First-principles data

r²SCAN+U gives triclinic Mn6Ti5Ge7O30 (P-1) a shear modulus of 61 GPa and a Young's modulus of 154 GPa. r²SCAN gives DyPaNi2B8 (I4/mmm) a density of 8.25 g/cm³, an energy above competing phases of 3 meV/atom and a states at Fermi level of 0.45 per eV per atom. r²SCAN gives cubic RbHgCdF6 (F-43m) a volume of 18.2 Å³ per atom. r²SCAN predicts that Pa3Tc2CoSn3 (P-62m) has a bulk modulus of 148 GPa. r²SCAN gives NiW2S4F2 (P-3m1) a density of 6.52 g/cm³, an energy above competing phases of 40 meV/atom and a cohesive energy of 5.11 eV/atom. MPB, on r²SCAN with the gap of HSE06 predicts that monoclinic LiZnSi3N5 (P21) has a shortest wavelength at which a waveguide's dispersion is anomalous of 531 nm. rev-vdW-DF2 predicts that Rb6PtGe2O2S6 (P21/c) has a density of 3.94 g/cm³ and an energy above competing phases of 30 meV/atom. r²SCAN gives monoclinic Cu3Al (C2/m) a magnetic moment of 0.00 μB per atom. r²SCAN+U gives tetragonal spinel MgMn2O4 a magnetic moment of 0.00 μB per atom. Experimentally, MgMn2O4 (phase not stated) has a saturation moment per atom of 0.029 μB (4.2 K, approximate). r²SCAN+rVV10 gives the (11-20) facet of rhombohedral Al5BiSb4 (R3m) a surface energy of 0.72 J/m². HSE06 gives orthorhombic LaAlN2 (Pbca) a calculated band gap of 3.11 eV. HSE06 with spin-orbit coupling predicts that orthorhombic HgAlSbTe (Pmm2) has a linear coefficient of the conduction edge's spin splitting in HSE06 of 0.97 eV Å, an overall share of the conduction edge's spins on one axis in HSE06 of 89 %, an excess of the least direct gap over the band gap with spin-orbit coupling in HSE06 of 0.00 eV, an overall share of the valence edge's spins on one axis in HSE06 of 89 %, a valley splitting of the valence edge in HSE06 of 0.000 meV and a share of Rashba's pattern in the conduction edge's spins in HSE06 of 18 %.